| formula | space group | system | lab value | theory | result |
|---|---|---|---|---|---|
| CrB-type scandium monosilicide | Cmcm, no. 63 | -3% uniaxial strain along [010] | - | CHGNet 0.3.0 (machine-learned potential) | volume 18.1 Å³ per atom |
| Al₂O₃ (alumina) | Cmc2₁, no. 36 | - | Al2O3 (α (corundum), R-3c): band gap 9.0 eV (approximate value) | DD-r2SCANH | theoretical smallest direct gap 8.432 eV |